Computed values

## O vacancy near the monoclinic-ZrO2(001)/amorphous-SiO2 interface, 5.9 Å into the monoclinic ZrO2 from interface 1, at a site bonded to 3 Zr
DFT-HSE06 results
remark: one site in one model; this method missed its lab check
vertical level above valence band of monoclinic ZrO2 (charge 0 to -1): 5.62 eV
relaxation energy after the vertical transition (charge 0 to -1): 0.57 eV
vertical level above valence band of monoclinic ZrO2 (charge -1 to 0): 4.29 eV
relaxation energy after the vertical transition (charge -1 to 0): 0.76 eV
mass-weighted displacement ΔQ between the charge states (0/-1): 1.8 amu^½ Å